At the LAK on r²SCAN geometries level, an O atom (bonded to 2 In and 1 Ga; 3.78 Å from the defect) at interstitial H (charge +1; as a hydroxyl; nearest metals Ga at 2.4 Å, In at 2.6 Å, Ga at 3.1 Å, Ga at 3.2 Å and In at 3.2 Å) in amorphous indium-gallium oxide (1:2 In:Ga) (remark: such values missed their lab check; a learned potential made the glass; includes a lasting rearrangement of the glass) shows a ¹⁷O quadrupolar coupling constant C_Q of 4.00 MHz.

At the r²SCAN+rVV10 level, one NH3 molecule in amorphous phase of Si4O5N2 (at one cell's bottleneck, in a ring of 7 Si, 3 N and 4 O atoms, centred 1.95 Å from the nearest atom of the undisturbed glass, closest contact H to O 2.32 Å, at the transition state) (remark: a learned potential made the glass) shows a highest harmonic vibrational wavenumber of the guest in the rigid glass of 3590 1/cm, a 2nd highest harmonic frequency from the guest-only partial Hessian of 3560 1/cm, a harmonic vibrational frequency of the guest's 3rd highest mode with the glass atoms frozen of 3460 1/cm, a 4th highest harmonic normal-mode frequency of the gas species with the glass network fixed of 1640 1/cm, a 5th highest harmonic normal-mode frequency of the gas species with the glass network fixed of 1620 1/cm and a 6th highest harmonic normal-mode frequency of the gas species with the glass network fixed of 1170 1/cm.

According to r²SCAN+rVV10//rev-vdW-DF2, H2 adsorbed on O-precovered (22.3 nm⁻²) Al-terminated RuAl(100) (slab area 1.07 × 10⁻¹⁴ cm² per cell) (remark: the same calculation in rev-vdW-DF2 missed its lab check on clean surfaces; the surface itself rearranges; may include a further rebuilding of the surface) has a ΔE_ads (negative for stable adsorption) of -0.06 eV and a coverage-induced change in adsorption energy from the clean surface (positive if weaker) of -0.01 eV.

According to r²SCAN+rVV10, the AlN(10-10)-supported Mg_4 cluster (bare support) (lowest-energy structure lying parallel to the surface) (remark: the flat form isn't level) has a min. d(Mg–Mg), intracluster of 2.86 Å, a nearest-neighbor distance to a surface N atom of 2.01 Å, a Σm_Hirshfeld over the cluster atoms (spin only) of 0.1 μ_B and an energy to detach the cluster from the support with its shape held frozen (positive if bound) of 6.30 eV.

According to ωB97M-V/SMD//B3LYP-D4 with no outer waters, [Pd(SO4)2(H2O)2]²⁻ in aqueous solution (square planar, singlet, ligand bound by 2 sulfuryl O; ligand, in any protonation state: sulfate) has an ε_HOMO of -9.669 eV, an orbital energy of the possibly diffuse LUMO of -0.197 eV, a ΔG_solv (implicit solvent) of -845.7 kJ/mol and a dipole moment relative to the centre of mass of 18.94 D.

At the binary-encounter-Bethe (BEB) theory on Hartree-Fock orbitals with an ωB97M-V threshold level, gaseous Ir(iPr-amd)(C2H4) (name: (N,N'-diisopropylacetamidinato)(ethylene)iridium) (remark: not checked against measurements) shows a peak electron-impact TICS of 37.1 Å² and an electron energy at the ionization cross section maximum of 74 eV.

According to HSE06 ΔSCF on r²SCAN+rVV10 geometries, a P atom (bonded to 3 H, and to Si of the surface) of intact adsorbed PH3 on clean (10-10) surface of β-Si3N4 (areal coverage of 0.76 per square nanometer) (remark: its lab check passed, but had no case like this) has an EB(P 2p3/2) (adsorbate-free surface E_vac = 0, calibrated to one experimental line) of 139.05 eV.

According to PBEsol ΔSCF on r²SCAN+rVV10 geometries, a C atom (in CH3AlCl2; bonded to 3 H and Al, and to Ti of the surface) of reacted AlMeCl2 (inserted into a surface bond) on pristine (001) facet of C54-type TiSi2 (areal coverage of 0.64 per square nanometer) (remark: its lab check passed, but had no case like this; the thin slab distorts; the surface is metastable, as it has a lower form; other products may be lower) has a BE(C 1s) relative to the Fermi edge with single-line experimental calibration of 284.10 eV.

According to r²SCAN on HSE06 geometries, F on O's site next to N on O's site in ZrSiO4 (space group I41/amd) (charge +1, spin 1/2, about Cs symmetry, nucleus: Zr with 6 O at 2.07 to 2.25 Å, 1 N at 2.22 Å and 1 F at 2.61 Å, 2.22 Å from the atom with the most spin) has a ⁹¹Zr nuclear quadrupole coupling constant (NQCC) of -48.1 MHz and a Voronoi atomic spin population ρ of -0.007 electrons.

At the rev-vdW-DF2//r²SCAN+rVV10 level, the reaction Ga* + 3 F* + 3 HI(g) → GaI3(g) + 3 HF(g) at the added Ga atom (originally bonded to 6 F) on GaF3(01-12) carrying one additional GaF3 formula unit (periodic surface cell, 2.01 nm² in area) (remark: r2SCAN+rVV10 missed its lab check on which materials etch) shows an overall reaction energy per atom removed of 0.46 eV.

At the B3LYP-D4/C-PCM with 12 explicit outer waters level, [WOF3(OH)2]²⁻ in aqueous solution (doublet state, octahedral geometry) shows a mean distance from tungsten to the coordinated fluorine atoms of 2.043 Å, a mean W–O(oxido) bond length of 1.754 Å, a d_avg(W–OH) of 1.989 Å, a number of solute–H···OH₂ hydrogen bonds to the outer waters of 1 and a number of HOH···solute hydrogen bonds from the outer waters of 3.

At the ωB97M-V/SMD//B3LYP-D4 level, the second saddle point along the aqueous acid-hydrolysis pathway for In-As bond scission in In(OH)2(H2O)-AsH2 by H3O⁺ (InAs cluster model) (6 further explicit waters, etchant at 1 mol/L, hydrolysis; at this point: In-As breaks) (remark: the vibrations don't confirm a saddle) shows an In(central)–As(leaving) Wiberg index of 0.23, a partial charge on the central In from IAO population analysis of 1.51 e and an intrinsic atomic orbital (IAO) charge of the departing arsenic of 0.19 e.

At the BEEF-vdW on rev-vdW-DF2 geometries level, an ordered monolayer of the carboxylic acid C7H6O2 (R-COOH → RCOO* + ½ H2, R = phenyl) on bare θ-TaN(0001), ending in Ta (3.36 molecules per nm², 1 per cell) (remark: not checked against measurements) shows a work function of the bare surface of 5.25 eV.

According to HSE06 on r²SCAN geometries, an O atom (bonded to 3 Ga; 3.64 Å from the defect) at an O vacancy holding two H (charge +2; as one H on metal and a hydroxyl; the missing O was bonded to 2 Ga and 1 Zn; nearest metals Ga at 1.8 Å, Ga at 2.1 Å, Zn at 2.5 Å, Ga at 2.9 Å and Ga at 3.1 Å) in amorphous Ga-Zn oxide (Ga:Zn = 5:1) (remark: such values missed their lab check; a learned potential made the glass) has a ¹⁷O quadrupolar coupling constant C_Q of 5.68 MHz.

According to harmonic transition-state theory on optB88-vdW//rev-vdW-DF2, the dissociation of adsorbed SiHCl3 into adsorbed SiHCl2 and Cl on I-covered, Si-terminated tetragonal MoSi2(112) (5.6 I nm⁻²) (slab area 1.24 × 10⁻¹⁴ cm² per cell) (remark: the same calculation in rev-vdW-DF2 missed its lab check on clean surfaces' barriers; the barrier may be too high, as the path starts above the reactants' lowest state; the surface itself rearranges; the layer rearranges into a higher form than its reference, and a lower one may exist; the search may have missed a lower arrangement of the layer) has a decadic logarithm of the reactive sticking coefficient at 300 °C in the absence of blocking by the layer of -15.5.

At the DFT-r2SCAN level, Sr on La's site next to interstitial H in hexagonal La2O3 (space group P-3m1) (charge 0, C1 symmetry, local vibrational mode: the 2nd highest of 3, a bend or wag of H across its bond to O) shows a change in harmonic wavenumber upon deuteration at the defect's H site of -325.0 1/cm and a harmonic H/D frequency ratio with the defect's H replaced by D of 1.404.

At the ωB97M-V//ωB97X-D3(BJ) level, the gas-phase dissociative electron attachment e⁻ + YCl2(OtBu) → YCl(OtBu) + Cl⁻ (remark: not checked against measurements) shows a 0 K thermochemical threshold energy of 1.78 eV.

At the PBEsol on rescaled r²SCAN geometries level, Br trapped at a vacancy of Mo in Mo3Si (space group Pm-3n) (Br next to 6 Mo and 3 Si) (remark: not checked against measurements; the small cell strains the interstitial, raising its energy) shows an Eb of interstitial Br to the vacancy (no ZPE, Eb > 0 for attraction) of 7.41 eV and an energy released when the vacancy captures an interstitial Br atom (positive if exothermic, with r²SCAN zero-point correction) of 7.43 eV.

According to rev-vdW-DF2, the band of the rock of CH3 bonded to O (2 modes per cell) at the reacting site after the step O-H* + Hf(MeCp)2Me(OMe) → O-Hf(MeCp)Me(OMe)* + MeCpH on α-cristobalite SiO2(101) with 4.9 single silanols per nm² (1.6 nm² cell) (remark: such values missed their lab check in r2SCAN+rVV10; the product may have lower forms) has an ω_harm (intensity-weighted mean) of 1146 1/cm.

According to rev-vdW-DF2, SiH2I2* → SiH2I* + I* on the Si-terminated CoSi2(111) surface with 1.8 PF3/nm² preadsorbed (slab area 1.12 × 10⁻¹⁴ cm² per cell) (remark: not checked against measurements) has a ΔE of reaction with adsorbates at infinite separation of -1.10 eV.

At the rev-vdW-DF2 level, the band of the antisymmetric deformation of CH3 bonded to N (the higher in wavenumber of 2 such; 2 modes per cell) at the reacting site after the step SiMe3(NMe2) → SiMe3* + NMe2* on clean Cu(111) surface (computational cell 0.9 nm² in area) (remark: not checked against measurements; the product may have lower forms) shows an IR intensity per cell with the field normal to the surface of 2.4 km/mol.

At the DFT-r2SCAN level, the 11 non-hydroxyl O atoms (those within 4 Å of the defect) at interstitial H (charge +1; as a hydroxyl; nearest metals Zn at 2.5 Å, Zn at 2.6 Å, Zn at 2.6 Å, Zn at 2.7 Å and Zn at 2.9 Å) in amorphous indium-zinc oxide (1:2 In:Zn) (remark: not checked against measurements; a learned potential made the glass; without the cell's charged background, about 0.2 eV higher per unit of positive charge) shows an average initial-state O 1s core-level binding energy shift relative to the same atoms in the defect-free structure of 0.05 eV.

According to DFT-HSE06, an added P atom (bonded to 1 O at 1.65 Å and 2 Si at 2.33 Å; 0.3 Å into the Si from the Si/SiO2 interface at the channel's lower face) at a Si dangling bond (backed by two Si and one O) with P in place of the Si (charge 0; 0.3 Å into the Si from the Si/SiO2 interface at the channel's lower face) in a stack of Si(001) channel with La-doped HfO2/SiO2 as gate dielectric (remark: one small model of the interface) has a ground-state P partial charge from intrinsic atomic orbitals of 0.36 e.

According to r²SCAN on r²SCAN+rVV10 geometries, a C atom (bonded to 3 H and N; C-N 1.44 Å; one of 4 alike) of intact adsorbed Sn(NMe2)4 on clean W(110) surface (areal coverage of 0.88 per square nanometer) (remark: at best metastable, as a reacted form is lower) has a net Bader charge of the carbon atom in the ground state of 0.36 e, a Q_Bader of C (final state, incl. core-hole charge) of -0.76 e and a screening electrons gained by the adsorbate with the core hole (Bader count, which overstates charge transfer) of 0.53.